Re2Te3Se (P-1) was studied in r2SCAN+rVV10, where its Se 4p PDOS per atom integrated over occupied states equals 4.2 and its centre of gravity of the occupied Se 4p states with respect to the top of the valence band equals -4.37 eV. wolframite NiWO₄ was studied in r2SCAN+U, where its Ni 3d PDOS per atom integrated over occupied states equals 8.2, its centre of gravity of the occupied Ni 3d states with respect to the top of the valence band equals -2.34 eV, its W 5d PDOS per atom integrated over occupied states equals 3.0, its centre of gravity of the occupied W 5d states with respect to the top of the valence band equals -4.37 eV, its O 2p PDOS per atom integrated over occupied states equals 4.9 and its centre of gravity of the occupied O 2p states with respect to the top of the valence band equals -2.90 eV. Within r2SCAN+rVV10, C₁₄H₁₈N₁₂NiO₈ (P1̄, No. 2) is found to have a Ni 3d PDOS per atom integrated over occupied states of 8.3, a centre of gravity of the occupied Ni 3d states with respect to the top of the valence band of -1.28 eV, a C 2p PDOS per atom integrated over occupied states of 2.4, a centre of gravity of the occupied C 2p states with respect to the top of the valence band of -6.02 eV, an O 2p PDOS per atom integrated over occupied states of 4.9 and a centre of gravity of the occupied O 2p states with respect to the top of the valence band of -4.02 eV. Within r²SCAN, V₂W₆Al (C2/m, No. 12) is found to have a V 3d PDOS per atom integrated over occupied states of 3.9, a V 3d-band center vs. E_F (occupied states) of -1.64 eV, a W 5d PDOS per atom integrated over occupied states of 5.0, a W 5d-band center vs. E_F (occupied states) of -2.65 eV, an Al 3p PDOS per atom integrated over occupied states of 2.5 and an Al 3p-band center vs. E_F (occupied states) of -3.30 eV. Within r2SCAN+rVV10, BaSrPtGa (R3m, No. 160) is found to have a Ga 4p PDOS per atom integrated over occupied states of 2.6 and a Ga 4p-band center vs. E_F (occupied states) of -2.39 eV. Cs₄Rb₃AgCl₈ (C2/m, No. 12) was studied in r2SCAN+rVV10, where its Cl 3p PDOS per atom integrated over occupied states equals 5.8 and its centre of gravity of the occupied Cl 3p states with respect to the top of the valence band equals -1.50 eV. Within r²SCAN, La₂Ni₃GaGe₄ (P4̄m2, No. 115) is found to have a Ga 4s PDOS per atom integrated over occupied states of 1.0, a Ga 4s-band center vs. E_F (occupied states) of -7.50 eV, a Ga 4p PDOS per atom integrated over occupied states of 2.1, a Ga 4p-band center vs. E_F (occupied states) of -4.46 eV, a Ge 4s PDOS per atom integrated over occupied states of 1.3 and a Ge 4s-band center vs. E_F (occupied states) of -8.92 eV. Within r2SCAN+rVV10, CsRb2Ge2I7 (C2/m) is found to have a Ge 4p PDOS per atom integrated over occupied states of 2.0, an I 5p PDOS per atom integrated over occupied states of 5.4 and a centre of gravity of the occupied I 5p states with respect to the top of the valence band of -2.29 eV. Within r²SCAN, AuCu3-type LaPb₃ is found to have a La 5d PDOS per atom integrated over occupied states of 2.2, a La 5d-band center vs. E_F (occupied states) of -2.51 eV, a La 4f PDOS per atom integrated over occupied states of 0.2, a La 4f-band center vs. E_F (occupied states) of -1.06 eV, a Pb 6s PDOS per atom integrated over occupied states of 1.7 and a Pb 6s-band center vs. E_F (occupied states) of -8.53 eV. Within r²SCAN, NbO-type WN is found to have a W 5d PDOS per atom integrated over occupied states of 4.2, a W 5d-band center vs. E_F (occupied states) of -3.93 eV, a N 2p PDOS per atom integrated over occupied states of 4.1 and a N 2p-band center vs. E_F (occupied states) of -5.06 eV. Within r²SCAN, La₄AuIn₃ (P4/mmm, No. 123) is found to have an In 5s PDOS per atom integrated over occupied states of 1.2, an In 5s-band center vs. E_F (occupied states) of -5.27 eV, an In 5p PDOS per atom integrated over occupied states of 2.0 and an In 5p-band center vs. E_F (occupied states) of -1.39 eV. Within r²SCAN, NbMnRuIr (F-43m) is found to have a Nb 4d PDOS per atom integrated over occupied states of 4.1, a Nb 4d-band center vs. E_F (occupied states) of -3.56 eV, a Mn 3d PDOS per atom integrated over occupied states of 5.5, a Mn 3d-band center vs. E_F (occupied states) of -3.03 eV, a Ru 4d PDOS per atom integrated over occupied states of 7.4 and a Ru 4d-band center vs. E_F (occupied states) of -2.80 eV. Rh₄ZnGa₃ (R3̄m, No. 166) was studied in r²SCAN, where its Rh 4d PDOS per atom integrated over occupied states equals 8.5, its Rh 4d-band center vs. E_F (occupied states) equals -2.83 eV, its Zn 3d PDOS per atom integrated over occupied states equals 10, its Zn 3d-band center vs. E_F (occupied states) equals -7.44 eV, its Ga 4s PDOS per atom integrated over occupied states equals 1.0 and its Ga 4s-band center vs. E_F (occupied states) equals -7.91 eV. ZrTi₅Co₄ (P4/mmm, No. 123) was studied in r²SCAN, where its Zr 4d PDOS per atom integrated over occupied states equals 3.4, its Zr 4d-band center vs. E_F (occupied states) equals -1.37 eV, its Ti 3d PDOS per atom integrated over occupied states equals 2.9, its Ti 3d-band center vs. E_F (occupied states) equals -2.05 eV, its Co 3d PDOS per atom integrated over occupied states equals 7.8 and its Co 3d-band center vs. E_F (occupied states) equals -2.62 eV. K₂PdBr₂Cl₄ (I4/mmm, No. 139) was studied in r2SCAN+rVV10, where its K 3p PDOS per atom integrated over occupied states equals 6.0, its centre of gravity of the occupied K 3p states with respect to the top of the valence band equals -11.87 eV, its Pd 4d PDOS per atom integrated over occupied states equals 8.3, its centre of gravity of the occupied Pd 4d states with respect to the top of the valence band equals -3.66 eV, its Br 4p PDOS per atom integrated over occupied states equals 5.4 and its centre of gravity of the occupied Br 4p states with respect to the top of the valence band equals -1.42 eV. Rb₂AgPuCl₆ (I4/m, No. 87) was studied in r2SCAN+U, where its Rb 4p PDOS per atom integrated over occupied states equals 6.0, its centre of gravity of the occupied Rb 4p states with respect to the top of the valence band equals -10.33 eV, its Ag 4d PDOS per atom integrated over occupied states equals 9.9, its centre of gravity of the occupied Ag 4d states with respect to the top of the valence band equals -2.03 eV, its Pu 6d PDOS per atom integrated over occupied states equals 1.9 and its Pu 5f PDOS per atom integrated over occupied states equals 5.3. Fe₃Ni₁₂Ge (P4/mmm, No. 123) was studied in r²SCAN, where its Fe 3d PDOS per atom integrated over occupied states equals 6.6, its Fe 3d-band center vs. E_F (occupied states) equals -3.85 eV, its Ni 3d PDOS per atom integrated over occupied states equals 8.8, its Ni 3d-band center vs. E_F (occupied states) equals -2.43 eV, its Ge 4s PDOS per atom integrated over occupied states equals 1.5 and its Ge 4s-band center vs. E_F (occupied states) equals -9.95 eV. YAgAl₂ (R3̄m, No. 166) was studied in r²SCAN, where its Y 4d PDOS per atom integrated over occupied states equals 2.2, its Y 4d-band center vs. E_F (occupied states) equals -1.85 eV, its Ag 4d PDOS per atom integrated over occupied states equals 9.7, its Ag 4d-band center vs. E_F (occupied states) equals -5.73 eV, its Al 3p PDOS per atom integrated over occupied states equals 2.4 and its Al 3p-band center vs. E_F (occupied states) equals -3.10 eV. WRh₅Ir₄ (P1, No. 1) was studied in r²SCAN, where its W 5d PDOS per atom integrated over occupied states equals 4.7, its W 5d-band center vs. E_F (occupied states) equals -3.67 eV, its Rh 4d PDOS per atom integrated over occupied states equals 8.2, its Rh 4d-band center vs. E_F (occupied states) equals -3.26 eV, its Ir 5d PDOS per atom integrated over occupied states equals 7.8 and its Ir 5d-band center vs. E_F (occupied states) equals -3.77 eV. Zn₂In₃Ga₄ (C2/m, No. 12) was studied in r²SCAN, where its Zn 3d PDOS per atom integrated over occupied states equals 9.9, its Zn 3d-band center vs. E_F (occupied states) equals -7.75 eV, its In 5s PDOS per atom integrated over occupied states equals 1.3, its In 5s-band center vs. E_F (occupied states) equals -4.60 eV, its In 5p PDOS per atom integrated over occupied states equals 1.8 and its In 5p-band center vs. E_F (occupied states) equals -3.90 eV. Ti3Al5 (P4/mmm) was studied in r²SCAN, where its Ti 3d PDOS per atom integrated over occupied states equals 3.0, its Ti 3d-band center vs. E_F (occupied states) equals -1.51 eV, its Al 3p PDOS per atom integrated over occupied states equals 2.3 and its Al 3p-band center vs. E_F (occupied states) equals -3.48 eV. Hf3Pt5 (P4/mmm) was studied in r²SCAN, where its Hf 5d PDOS per atom integrated over occupied states equals 2.9, its Hf 5d-band center vs. E_F (occupied states) equals -3.21 eV, its Pt 5d PDOS per atom integrated over occupied states equals 8.9 and its Pt 5d-band center vs. E_F (occupied states) equals -3.50 eV. K₃BaCe₂O₆ (C2/m, No. 12) was studied in r2SCAN+U, where its Ce 4f PDOS per atom integrated over occupied states equals 1.0, its Ce 4f-band center vs. E_F (occupied states) equals -1.39 eV, its O 2p PDOS per atom integrated over occupied states equals 5.0 and its O 2p-band center vs. E_F (occupied states) equals -3.26 eV. FrAg3S2 (P-3m1) was studied in r2SCAN+rVV10, where its Ag 4d PDOS per atom integrated over occupied states equals 9.7, its centre of gravity of the occupied Ag 4d states with respect to the top of the valence band equals -3.73 eV, its S 3p PDOS per atom integrated over occupied states equals 4.9 and its centre of gravity of the occupied S 3p states with respect to the top of the valence band equals -2.37 eV. Within r²SCAN, YSn₃S₆ (P2₁/m, No. 11) is found to have an Y 4d PDOS per atom integrated over occupied states of 1.7, a Sn 5s PDOS per atom integrated over occupied states of 1.5, a Sn 5s-band center vs. E_F (occupied states) of -7.04 eV, a Sn 5p PDOS per atom integrated over occupied states of 1.8, a S 3p PDOS per atom integrated over occupied states of 4.6 and a S 3p-band center vs. E_F (occupied states) of -3.30 eV. MgScTiS₄ (Imma, No. 74) was studied in r²SCAN, where its Sc 3d PDOS per atom integrated over occupied states equals 1.6, its Ti 3d PDOS per atom integrated over occupied states equals 2.6, its Ti 3d-band center vs. E_F (occupied states) equals -2.72 eV, its S 3p PDOS per atom integrated over occupied states equals 5.0 and its S 3p-band center vs. E_F (occupied states) equals -3.65 eV. C16H11NO2 (P-1) was studied in r2SCAN+rVV10, where its N 2p PDOS per atom integrated over occupied states equals 3.6 and its centre of gravity of the occupied N 2p states with respect to the top of the valence band equals -3.74 eV. Within r²SCAN, La₅O₂NS₄ (C2/m, No. 12) is found to have a N 2p PDOS per atom integrated over occupied states of 3.9, a centre of gravity of the occupied N 2p states with respect to the top of the valence band of -0.92 eV, a S 3p PDOS per atom integrated over occupied states of 4.7 and a centre of gravity of the occupied S 3p states with respect to the top of the valence band of -2.15 eV. C10H13NO3 (P-1) was studied in r2SCAN+rVV10, where its C 2p PDOS per atom integrated over occupied states equals 2.8, its centre of gravity of the occupied C 2p states with respect to the top of the valence band equals -5.01 eV, its H 1s PDOS per atom integrated over occupied states equals 0.6, its centre of gravity of the occupied H 1s states with respect to the top of the valence band equals -5.95 eV, its O 2p PDOS per atom integrated over occupied states equals 4.9 and its centre of gravity of the occupied O 2p states with respect to the top of the valence band equals -3.57 eV. Within r2SCAN+U, Mn₂FeAlO₆ (P1, No. 1) is found to have an O 2p PDOS per atom integrated over occupied states of 5.1 and a centre of gravity of the occupied O 2p states with respect to the top of the valence band of -4.23 eV. ZnMnBr₄ (R3̄m, No. 166) was studied in r2SCAN+U+rVV10, where its Zn 3d PDOS per atom integrated over occupied states equals 10, its centre of gravity of the occupied Zn 3d states with respect to the top of the valence band equals -5.99 eV, its Mn 3d PDOS per atom integrated over occupied states equals 5.2, its centre of gravity of the occupied Mn 3d states with respect to the top of the valence band equals -3.20 eV, its Br 4p PDOS per atom integrated over occupied states equals 5.6 and its centre of gravity of the occupied Br 4p states with respect to the top of the valence band equals -2.20 eV. Within r²SCAN, Y3RuGa3Sn2 (P-62m) is found to have an Y 4d PDOS per atom integrated over occupied states of 2.0, an Y 4d-band center vs. E_F (occupied states) of -2.30 eV, a Ru 4d PDOS per atom integrated over occupied states of 7.4, a Ru 4d-band center vs. E_F (occupied states) of -1.85 eV, a Ga 4s PDOS per atom integrated over occupied states of 1.1 and a Ga 4s-band center vs. E_F (occupied states) of -6.54 eV.